r2SCAN meta-GGA gives InSi6 [P-3m1] a ρ of 3.15 g/cm3, an E_hull (compound itself excluded from the hull) of 14 meV atom⁻¹, a cohesive energy per atom of 4.33 eV per atom and a DOS(EF) of 0.06 per eV per atom.
r2SCAN meta-GGA gives Co2NaN2 [P-3m1] a ρ of 5.15 g/cm3, a cohesive energy per atom of 4.00 eV per atom and a DOS(EF) of 0.473 per eV per atom.
r²SCAN+U gives WLiO3 [Pnma] a ρ of 7.71 g/cm3.
r2SCAN meta-GGA predicts that Mo4YN5 [Pca2_1] has a ρ of 7.43 g/cm3, an E_hull (compound itself excluded from the hull) of 20 meV atom⁻¹, a cohesive energy per atom of 5.89 eV per atom and a DOS(EF) of 0.22 per eV per atom.
r²SCAN+rVV10 gives In2WO5(O2) [P4/nmm] a ρ of 7.87 g/cm3, an E_hull (compound itself excluded from the hull) of 349 meV atom⁻¹, a cohesive energy per atom of 4.92 eV per atom and a DOS(EF) of 0.12 per eV per atom.
r2SCAN meta-GGA predicts that BaSiBi2 [P-1] has a ρ of 6.85 g/cm3, an E_hull (compound itself excluded from the hull) of 103 meV atom⁻¹, a cohesive energy per atom of 3.32 eV per atom and a DOS(EF) of 0.18 per eV per atom.
r²SCAN+U gives Ba3Fe6O6(AsO3)2(AsO4)2 [P-1] a ρ of 4.58 g/cm3 and an E_hull (compound itself excluded from the hull) of 111 meV atom⁻¹.
r2SCAN meta-GGA predicts that Au2ThP2 [P-3m1] has a ρ of 10.96 g/cm3, an E_hull (compound itself excluded from the hull) of 56 meV atom⁻¹ and a cohesive energy per atom of 4.66 eV per atom.
r²SCAN+rVV10 predicts that ScPdZnF7 [P-1] has a ρ of 4.60 g/cm3, an E_hull (compound itself excluded from the hull) of 32 meV atom⁻¹ and a cohesive energy per atom of 4.55 eV per atom.
r2SCAN meta-GGA predicts that FeSb2 [Pnnm] has a ρ of 7.85 g/cm3, an E_hull (compound itself excluded from the hull) of 76 meV atom⁻¹, a cohesive energy per atom of 3.18 eV per atom and a DOS(EF) of 0.26 per eV per atom. In experiments on it, the density is 8.27 g/cm³ (marcasite, from X-ray cell).
r2SCAN meta-GGA gives Mn [P4_132] a ρ of 6.39 g/cm3, an E_hull (compound itself excluded from the hull) of 21 meV atom⁻¹, a cohesive energy per atom of 3.21 eV per atom and a DOS(EF) of 0.33 per eV per atom. As measured, Mn (P4132) has a density of 7.29 g/cm³ (beta, 293 K). As measured, Mn (I-43m) has a cohesive energy of 279 kJ/mol, or 2.89 eV per atom.
r²SCAN+U gives AlCoBeO4 [Pnma] a ρ of 4.64 g/cm3 and an E_hull (compound itself excluded from the hull) of -10 meV atom⁻¹.
DFT (PBEsol) gives Co3Si [Cmcm] a ρ of 8.23 g/cm3, an E_hull (compound itself excluded from the hull) of 10 meV atom⁻¹ and a DOS(EF) of 0.49 per eV per atom.
r2SCAN meta-GGA gives Ca2B6O11 [P4bm] a ρ of 3.23 g/cm3, an E_hull (compound itself excluded from the hull) of 143 meV atom⁻¹ and a cohesive energy per atom of 6.50 eV per atom.
r2SCAN meta-GGA gives Be2Cu2O5 [C2] a ρ of 4.48 g/cm3, an E_hull (compound itself excluded from the hull) of 64 meV atom⁻¹, a cohesive energy per atom of 4.90 eV per atom and a DOS(EF) of 0.07 per eV per atom.
r2SCAN meta-GGA predicts that W2ScGe [Pmma] has a ρ of 11.49 g/cm3, an E_hull (compound itself excluded from the hull) of 97 meV atom⁻¹, a cohesive energy per atom of 6.31 eV per atom and a DOS(EF) of 0.44 per eV per atom.